First-principles data

tetragonal Li3Ni4SbO8 (space group I4/mmm, No. 139); DFT-HSE06; calculated band-gap energy: 3.92 eV